First-principles data

compound	space group	method	remark	ΔHf [eV per atom]
AuCl2INaRb3	Pm	HSE06	-	-1.42
Br2Cl2Cu2Hg	C2	PET-OMAD-S+D3(BJ) (machine-learned potential)	-	-0.49
HfTiS4	P2/m	r2SCAN+D3(BJ)	-	-1.72
Hf-Pd-Hg compound Hf4PdHg	P4/mmm	r2SCAN+rVV10	-	-0.37
NaSbSe2	R-3m	WC	doubtful: it includes the strain energy of another functional's geometry	-0.63
At2H4Li5Rb	C222	PBEsol	-	-0.54
Cd5MgS4Te2	P3m1	MS0	-	-0.70
Al2In3P2Sb3	R3m	r2SCAN+SOC	doubtful: it includes the strain energy of another functional's geometry	-0.26